When an O atom (bonded to 3 In; 3.34 Å from the defect) at an O vacancy (charge 0; the missing O was bonded to 1 In, 1 Ga and 1 Zn; nearest metals Ga at 1.7 Å, Zn at 1.8 Å, In at 2.4 Å, Zn at 3.2 Å and In at 3.4 Å) in am-InGaZnO4 is calculated with HSE06 on r²SCAN geometries (remark: such values missed their lab check; a learned potential made the glass), the ¹⁷O C_Q is 5.21 MHz.